DFT results

Sc2AlB3N6 (P31m) by vdW-DF3-opt2 => volume 9.5 Å³ per atom
hexagonal MgIn$_{2}$ (P-62m) by PBEsol => volume 23.7 Å³ per atom